Computed values

Within r²SCAN, Sc5Sb [P-62m] is found to have a volume of 23.3 Å3/atom. Within r²SCAN, Zr<sub>6</sub>MnRu<sub>5</sub> [Immm] is found to have a volume of 17.1 Å3/atom. Within r²SCAN+rVV10, Cs3NaAu2As2 [Pm] is found to have a volume of 33.3 Å3/atom. Within r²SCAN, CaMnTi<sub>2</sub>N<sub>4</sub> [Cmcm] is found to have a volume of 11.0 Å3/atom. Ti<sub>2</sub>RhIn [P4/mmm] was studied in r²SCAN, where its volume equals 17.0 Å3/atom. Within r²SCAN, Y<sub>3</sub>PdCu<sub>2</sub> [Cmmm] is found to have a volume of 21.0 Å3/atom. BaNi<sub>4</sub>Sn<sub>12</sub> [Im-3] was studied in r²SCAN, where its volume equals 23.3 Å3/atom. C6H4F2 [P21/c] was studied in r²SCAN+rVV10, where its volume equals 9.8 Å3/atom. RbNiAsF6 [P3] was studied in r²SCAN+U, where its volume equals 17.0 Å3/atom. TlSe<sub>3</sub> [Aea2] was studied in r²SCAN+rVV10, where its volume equals 28.1 Å3/atom. Within r²SCAN+U, K2NaCrO4 [I-4] is found to have a volume of 16.3 Å3/atom. Tl<sub>2</sub>ReI<sub>2</sub>Br<sub>4</sub> [C2/m] was studied in r²SCAN+rVV10, where its volume equals 32.1 Å3/atom.